Within rVV10, C2H6Zn (space group P2_1/c, #14) (under 3 GPa) is found to have a direction-averaged hole mass m_h (harmonic mean) of 1.763 m0.
IrGa2O6 (space group Pnnm, #58) was studied in r2SCAN meta-GGA, where its E_form equals -1.37 eV per atom.
Within MS0, MnIrCoGe (space group F-43m, #216) is found to have a net magnetic moment μ of 1.25 μB per atom.
Y2RuCo3 (space group R-3m) was studied in GGA-PBEsol, where its D_calc equals 8.316 g/cm3, its average nearest-neighbor distance equals 2.668 angstrom, its a equals 5.046 angstrom, its cell length c equals 12.38 angstrom and its mean distance between the ruthenium site and the 6 closest atoms equals 2.526 angstrom.